Computed values

r2SCAN+rVV10 gives the point defect V$_{\mathrm{Ge}}$ (q = 0) (site 2 of 3) in Ge$_{3}$Sb$_{2}$Se$_{3}$Te$_{3}$ (space group No. 1) (33-atom supercell, referenced to the pure elements) (remark: doubtful: it includes the strain energy of another functional's geometry) a defect formation energy of 1.0 eV.
LDA predicts that the point defect V$_{\mathrm{Sc}}$ (q = 0) (site 2 of 2) in ordered Sc$_{0.4}$Ga$_{0.2}$Al$_{0.4}$N (space group No. 160) (40-atom supercell, referenced to the pure elements) (remark: doubtful: it includes the strain energy of another functional's geometry) has a defect formation energy of 9.2 eV.
PBEsol gives the point defect V$_{\mathrm{F}}$ (q = 0) (site 1 of 2) in PbGe$_{2}$F$_{6}$ (space group No. 12) (36-atom supercell, referenced to the pure elements) a defect formation energy of 4.6 eV.
PBEsol gives a neutral Zr-on-Al antisite in Zr6RhAl2 (space group P-62m) (27-atom cell, from the pure elements) a defect formation energy of 1.3 eV.